HSE06 on r2SCAN geometries run on amorphous InGaZnO4, O atom (bonded to 2 In and 1 Ga; to 2 In, 1 Ga and 1 Zn without the defect; 3.62 Å from the defect) at interstitial H (charge +1; as a hydroxyl; nearest metals Ga at 2.4 Å, In at 2.6 Å, Ga at 2.8 Å, Ga at 2.9 Å and Zn at 3.0 Å) (remark: such values missed their lab check; a learned potential made the glass; includes a lasting rearrangement of the glass) finished: ¹⁷O quadrupole coupling C_Q (eQV_zz/h) = 5.22 MHz